GeBi2Sb2Te7 in P-3m1 (under biaxial strain of +2% in the (0001) plane) was studied in rev-vdW-DF2, where its (0001) out-of-plane strain equals -2.178 %.
Li6CS in P-6m2 (+3% biaxial strain in the (0001) plane) was studied in PBE, where its (0001) out-of-plane strain equals -0.310 %.
Within r2SCAN, stumpflite (PtSb) (under biaxial strain of -1% in the (0001) plane) is found to have a (0001) out-of-plane strain of 1.020 %.
Within PBEsol, θ-TaN in P-6m2 (under biaxial strain of +0.5% in the (0001) plane) is found to have a (0001) out-of-plane strain of -0.185 %.
Within PBEsol, TaSiC2 in P3m1 (under biaxial strain of +1% in the (0001) plane) is found to have a (0001) out-of-plane strain of -0.743 %.
Within PBEsol, MgZn2O3 in P3m1 (-1% biaxial strain in the (0001) plane) is found to have a (0001) out-of-plane strain of 1.057 %.
Within PBE, Y2Sc3N5 in R-3m (under biaxial strain of -3% in the (0001) plane) is found to have a (0001) out-of-plane strain of 1.366 %.
NbWS3Te in P3m1 (under biaxial strain of -2% in the (0001) plane) was studied in PBE+D3(BJ), where its (0001) out-of-plane strain equals 1.218 %.
Within PBE+D3(BJ), 4H-SnSe2 in P6_3mc (under biaxial strain of -1.5% in the (0001) plane) is found to have a (0001) out-of-plane strain of 1.397 %.
HfZrN2 in P-6m2 (under biaxial strain of -3% in the (0001) plane) was studied in PBEsol, where its (0001) out-of-plane strain equals 1.680 %.
Within r²SCAN+rVV10, hexagonal GeSb4Te7 (under biaxial strain of -2.4% in the (0001) plane) is found to have a (0001) out-of-plane strain of 2.616 %.
Within PBEsol, InGaPAs in P3m1 (under biaxial strain of -2.4% in the (0001) plane) is found to have a (0001) out-of-plane strain of 1.174 %.
Within r2SCAN, Sn2GeSi7 in R3m (+3% biaxial strain in the (0001) plane) is found to have a (0001) out-of-plane strain of -1.133 %.
Within r2SCAN, BaHfSi3O9 in P-6c2 (under biaxial strain of +0.8% in the (0001) plane) is found to have a (0001) out-of-plane strain of -0.655 %.
Hf2CN in R-3m (under biaxial strain of -3% in the (0001) plane) was studied in PBEsol, where its (0001) out-of-plane strain equals 1.928 %.
Ga2TeSe in P-3m1 (under biaxial strain of +1.2% in the (0001) plane) was studied in PBE+D3(BJ), where its (0001) out-of-plane strain equals -0.695 %.
Sn3Ge3N8 in R-3m (+2.25% biaxial strain in the (0001) plane) was studied in PBEsol, where its (0001) out-of-plane strain equals -0.902 %.
Within PBEsol, Co2Pd2Mn in R3m (-1.2% biaxial strain in the (0001) plane) is found to have a (0001) out-of-plane strain of 0.877 %.
hexagonal close-packed Tm (under biaxial strain of +1.5% in the (0001) plane) was studied in LDA, where its (0001) out-of-plane strain equals -0.317 %.
WMo3S3Se5 in P3m1 (under biaxial strain of +0.8% in the (0001) plane) was studied in PBE+D3(BJ), where its (0001) out-of-plane strain equals -0.294 %.
TiFeO3 in R3c (+0.5% biaxial strain in the (0001) plane) was studied in PBE, where its (0001) out-of-plane strain equals -0.429 %.
In3Ga5Se6S2 in P3m1 (under biaxial strain of +2% in the (0001) plane) was studied in r²SCAN+D3(BJ), where its (0001) out-of-plane strain equals -1.156 %.
Within r2SCAN, Zr4WC5 in R-3m (under biaxial strain of +1% in the (0001) plane) is found to have a (0001) out-of-plane strain of -0.573 %.
TiMo4Cr3N8 in P3m1 (-4.5% biaxial strain in the (0001) plane) was studied in r2SCAN, where its (0001) out-of-plane strain equals 2.476 %.